DFT results

Task: estimate the HSE06-D3(BJ) on r2SCAN+rVV10 geometries result for free-standing monolayer h-BN with a four-atom hole (one N and its three neighbours) whose 6 rim atoms are replaced by O (in a periodic sheet of 68 atoms).
Answer: theoretical gap between the filled and empty levels at Γ 5.85 eV

Task: estimate the r2SCAN+rVV10 result for one NO molecule on free-standing pristine hexagonal bilayer SiO2 (in its physisorption well on the way out).
Answer: theoretical Γ-point band gap (84-atom sheet supercell) 1.01 eV